compound	symmetry	theory	shear modulus [GPa]	Young's modulus [GPa]	Poisson's ratio (μ)	mass per unit volume [g/cm3]	bulk modulus [GPa]	universal anisotropy factor AU
SrCaCu2Zn2	P-3m1	r2SCAN	17.1	45.9	0.34	4.85	45.3	0.28
Sr2TiO3F2	No. 129	r2SCAN	44.3	116	0.31	4.58	97.5	0.55
TiFe4Si3	No. 123	r2SCAN	172	423	0.23	6.90	264	0.02
Ca2Pd4Zn5	Fmmm	r2SCAN	34.0	90.1	0.33	6.86	83.9	0.31